Calculated properties

CuSrTeF in P4/nmm, n-type carriers by HSE06+SOC -> max. power factor/τ (T = 300 K) 8.6 ×10¹⁰ W/(m K² s), max. power factor/τ (T = 600 K) 34 ×10¹⁰ W/(m K² s), max. power factor/τ (T = 900 K) 66 ×10¹⁰ W/(m K² s)
scandium selenide (ScSe2) in C2/m, 600 K by r²SCAN -> a-axis lattice thermal conductivity of a single 100 nm grain 1.9 W/(m K), lattice contribution to the thermal conductivity along b within one grain of size 100 nm 1.6 W/(m K), intragranular κ_lat along the c axis (grain size 100 nm) 2.1 W/(m K)
InAgTeSe in Cc, n-type carriers by r2SCAN+SOC (remark: The undoped crystal's own electrons and holes change the coefficient by 10 μV/K or more up to 10¹⁸ per cm³ at 900 K, and the second set's often at heavier doping and lower temperature too. Those values hang on the gap, and on giving electrons and holes the same relaxation time. r2SCAN usually makes a gap too narrow. HSE06 gives these bands a gap of 0.81 eV) -> Seebeck coefficient S at T = 900 K and doping concentration 1e+18 cm⁻³ -203 uV/K, Seebeck coefficient S at T = 900 K and doping concentration 1e+19 cm⁻³ -147 uV/K
PdSb2F12 in P-1 by r2SCAN+SOC (remark: The undoped crystal's own electrons and holes change the coefficient by 10 μV/K or more up to 10¹⁹ per cm³ at 600 K and up to 10²⁰ at 900 K, and the second set's often at heavier doping and lower temperature too. Those values, of which some even have their sign reversed, hang on the gap, and on giving electrons and holes the same relaxation time. r2SCAN usually makes a gap too narrow. HSE06 gives these bands a gap of 2.87 eV; The holes are so heavy that they may hop rather than move in bands, which the calculation assumes) -> intrinsic thermopower at 600 K with a scattering rate proportional to the density of states -720 uV/K, intrinsic thermopower at 900 K with a scattering rate proportional to the density of states -510 uV/K
CoIrAsO6 in P-31c, at 300 K by r2SCAN+U -> Λ_median of heat-carrying phonons 54 nm, median phonon group velocity (heat-carrying modes) 3.1 km s⁻¹, median phonon lifetime (heat-carrying modes) 15 ps
aluminum selenide (AlSe) in P6_3mc, 600 K by r2SCAN+rVV10 -> Λ_median of heat-carrying phonons 45 nm, median phonon group velocity (heat-carrying modes) 2.5 km s⁻¹, median phonon lifetime (heat-carrying modes) 17 ps
NH4BAsO4F in Cc by r²SCAN -> powder d_eff 1.19 pm/V, d_max for E(2ω) ∥ E(ω) 1.88 pm/V, Miller's delta 0.334 pm/V
Nd2BiN in P4/nmm, holes by r2SCAN+SOC (remark: The undoped crystal's own electrons and holes change the coefficient by 10 μV/K or more up to 10²⁰ per cm³ at 300 K, up to 10²¹ at 600 K and up to 10²¹ at 900 K, and the second set's often at heavier doping and lower temperature too. Those values, of which some even have their sign reversed, hang on the overlap, and on giving electrons and holes the same relaxation time. r2SCAN can close a real gap. In the DFT code and without spin-orbit coupling, HSE06 gives these bands no gap) -> Seebeck coefficient S at T = 300 K and doping concentration 1e+18 cm⁻³ 10 uV/K, Seebeck coefficient S at T = 300 K and doping concentration 1e+19 cm⁻³ 10 uV/K, Seebeck coefficient S at T = 300 K and doping concentration 1e+20 cm⁻³ 12 uV/K, Seebeck coefficient S at T = 300 K and doping concentration 1e+21 cm⁻³ 25 uV/K
Sn2P2S6 in Pc by r²SCAN -> electron Fröhlich parameter αe 2.66, conduction-band polaron binding energy 52 meV, e⁻ polaron eff. mass 1.3 m0, mean longitudinal optical phonon energy 19 meV
Ca2NBr in R-3m, valence-band holes by HSE06+SOC (remark: The holes are so heavy that they may hop rather than move in bands, which the calculation assumes) -> Seebeck coefficient S at T = 300 K and doping concentration 1e+18 cm⁻³ 863 uV/K, Seebeck coefficient S at T = 300 K and doping concentration 1e+19 cm⁻³ 665 uV/K, Seebeck coefficient S at T = 300 K and doping concentration 1e+20 cm⁻³ 466 uV/K, Seebeck coefficient S at T = 300 K and doping concentration 1e+21 cm⁻³ 268 uV/K
ReBe22 in Fd-3m by r²SCAN -> vibrational contribution to the free energy at 50 K 92 meV atom⁻¹, vibrational contribution to the free energy at 100 K 92 meV atom⁻¹, vibrational contribution to the free energy at 200 K 89 meV atom⁻¹, vibrational contribution to the free energy at 298 K 80 meV atom⁻¹, vibrational contribution to the free energy at 600 K 25 meV atom⁻¹, vibrational contribution to the free energy at 1000 K -101 meV atom⁻¹
Ba3OS2 in P-3m1 by r2SCAN+rVV10 and r2SCAN -> electron Fröhlich parameter αe 2.60, conduction-band polaron binding energy 95 meV, e⁻ polaron eff. mass 0.84 m0, hole Fröhlich coupling constant 3.63, binding energy of the hole polaron 134 meV, m* (hole polaron) 2.4 m0
IrPTe in P2_1/c, 300 K by r²SCAN -> κL along a 35 W/(m K), lattice contribution to the b-axis thermal conductivity 37 W/(m K), lattice part of the thermal conductivity along c 42 W/(m K)
Cs2SiAs2 in Ibam, holes by HSE06+SOC -> Seebeck coefficient S at T = 300 K and doping concentration 1e+18 cm⁻³ 476 uV/K, Seebeck coefficient S at T = 300 K and doping concentration 1e+19 cm⁻³ 281 uV/K, Seebeck coefficient S at T = 300 K and doping concentration 1e+20 cm⁻³ 115 uV/K, Seebeck coefficient S at T = 300 K and doping concentration 1e+21 cm⁻³ 41 uV/K
LaCaAsTe in R3m, 300 K by r2SCAN+rVV10 -> Λ_median of heat-carrying phonons 35 nm, median phonon group velocity (heat-carrying modes) 1.8 km s⁻¹, median phonon lifetime (heat-carrying modes) 17 ps
copper indium gallium selenide (CuInGa4Se8) in P-42m by r2SCAN and r2SCAN+rVV10 -> εs 11